Computed values

[PBEsol] orthorhombic Cu3Se2 [Cmm2], Br on the Se site (8-fold site), 1 in 12: lattice parameter a = 5.330 Å, unit cell dimension b = 5.590 Å, cell length c = 5.570 Å, average nearest-neighbor distance at the 8-coordinate dopant site = 2.870 Å, atomic volume change ΔΩ/Ω0 = 1.870 %
[PBEsol] WMoSi4 [C2/m]: enthalpy of formation = -0.52 eV/atom